First-principles data

harmonic transition-state theory on r2SCAN+rVV10//rev-vdW-DF2 gives the reaction CH3C(CH)(CH3)NH2* → CH3C(C)(CH3)NH2* + H* on Rh(111) (remark: the same calculation in rev-vdW-DF2 missed its lab check on barriers; the slab's lower magnetic state isn't used) a log10 of the forward rate coefficient in s⁻¹ at 200 °C of 11.0, a log10 of the forward rate coefficient in s⁻¹ at 300 °C of 11.4, a log10 of the forward rate coefficient in s⁻¹ at 400 °C of 11.7 and a common logarithm of the rate constant of the back reaction in s⁻¹ per site, at 300 °C and unit coverages of 7.2.

PBEsol (partly with r2SCAN force constants) + T-matrix and Boltzmann transport predicts that a tin-on-silicon substitution (Sn$_{\mathrm{Si}}$) in beta-Si$_{3}$N$_{4}$ (neutral defects at 1e20 cm⁻³) (remark: the same calculation in r2SCAN missed its lab check; this method makes the pure crystal's conductivity far too high) has a mean defect-induced phonon scattering rate at 2 THz of 4.9 ns⁻¹, a mean defect-induced phonon scattering rate at 3 THz of 100 ns⁻¹, a mean defect-induced phonon scattering rate at 4 THz of 430 ns⁻¹, a mean defect-induced phonon scattering rate at 6 THz of 130 ns⁻¹, a mean defect-induced phonon scattering rate at 8 THz of 140 ns⁻¹ and a mean defect-induced phonon scattering rate at 12 THz of 110 ns⁻¹.